Simulation summary

## cubic La2O3 (Ia-3), Bi on La's site, on the 8a site with 6 O neighbours at a mean 2.45 Å
DD-RSH-CAM results
nearest-neighbour distance dNN of Bi (neighbour: O), charge +2: 2.12 Å
off-center distance of the Bi dopant, charge state +2: 0.00 Å
nearest-neighbour distance dNN of Bi (neighbour: O), charge 0: 2.39 Å
off-center distance of the Bi dopant, charge state 0: 0.01 Å
nearest-neighbour distance dNN of Bi (neighbour: O), charge -2: 2.35 Å
off-center distance of the Bi dopant, charge state -2: 0.87 Å

## zirconium dioxide (P42/nmc, #137), substitutional Bi on the Zr site (Bi_Zr)
DFT-HSE06 results
nearest-neighbour distance dNN of Bi (neighbour: O), charge +1: 2.04 Å
off-center distance of the Bi dopant, charge state +1: 0.00 Å
nearest-neighbour distance dNN of Bi (neighbour: O), charge -1: 2.29 Å
off-center distance of the Bi dopant, charge state -1: 0.00 Å